{"compound": "Al3Sc", "space_group": "Pm-3m", "system": "Ta on Al's site at the coherent twin boundary on (111), a mirror twin", "method": "r2SCAN (VASP)", "Bader charge of Ta (on the site nearest the fault plane) [e]": -0.8, "shortest Ta-Al distance (on the site nearest the fault plane) [Å]": 2.790, "displacement of Ta off its site (on the site nearest the fault plane) [Å]": 0.20, "Bader charge of Ta (far from the fault) [e]": -0.7, "shortest Ta-Al distance (far from the fault) [Å]": 2.818, "displacement of Ta off its site (far from the fault) [Å]": 0.01}
{"compound": "β-phase Si3N4(0001) with F and NH densities of 6.0 and 6.0 per nm²", "system": "Ta atom (bonded to 5 Cl, and to F of the surface) of intact adsorbed TaCl5, coverage = 0.67/nm2", "method": "r2SCAN on r2SCAN+rVV10 geometries", "Bader charge of Ta (ground state) [e]": 2.54}
{"compound": "Ta on Nb's site in amorphous NbN", "system": "mean over sites", "method": "DFT (r2SCAN)", "remark": "a learned potential made the glass", "Bader charge of Ta [e]": 1.74, "Bader volume of Ta [Å³]": 12.7, "magnetic moment of Ta [μB]": 0, "distance from Ta to its nearest atom [Å]": 2.12}
{"compound": "HfZrO4", "space_group": "Pc", "system": "Si on Hf's site next to Ta on Hf's site, polar orthorhombic phase, Hf and Zr in alternate (001) planes, charge +1, atom: Ta with 7 O at 1.91 to 2.29 Å, part of the defect", "method": "DFT (r2SCAN)", "Bader charge of Ta (ground state) [e]": 2.95}